First-principles data

1. Ge(NH3)Br2 [P21/m]: r2SCAN+D4 net moment 0.00 μB per atom
2. silver cadmium iodide AgCd2I7 [I212121]: GGA-PBE energy of formation -0.40 eV per atom